Simulation summary

compound & symmetry & method & remark & energy relative to the composition-weighted average of NbWSiC$_3$ and VWSiC$_3$ in their P3m1 forms [meV/atom] \\
\hline
NbVW$_2$Si$_2$C$_6$ & #8 & PET-OMAD-S (machine-learned potential) & doubtful: the cell and its end members may not have kept one structure & -6.873 \\